Cu2CoBr4 (space group I-42m) | HSE06 | calculated smallest direct band-gap energy Eg,dir 2.83 eV